When S incorporated on the N sublattice (S$_\text{N}$) in rock-salt hafnium mononitride (substituted fraction x = 1/16) is calculated with MACE-MPA-0 (machine-learned potential), the substitution energy E$_{sub}$ is 2.47 eV.
When Mn incorporated on the Si sublattice (Mn$_\text{Si}$) in zinc-blende SiGe (substituted fraction x = 1/16) is calculated with GGA-PBE, the substitution energy E$_{sub}$ is 1.87 eV.
We ran GGA-PBEsol on Ge incorporated on the P sublattice (Ge$_\text{P}$) (site 1 of 3) in Ga$_4$P$_3$As (R3m, no. 160) (substituted fraction x = 1/12) and found that its substitution energy E$_{sub}$ is 1.52 eV.
When As incorporated on the Te sublattice (As$_\text{Te}$) in Cd$_2$SeTe (P$\bar{4}$m2, no. 115) (-2.4% biaxial strain in the (001) plane, 1/8 doping) is calculated with SCAN (remark: doubtful: it includes the strain energy of another functional's geometry), the substitution energy E$_{sub}$ is 1.36 eV.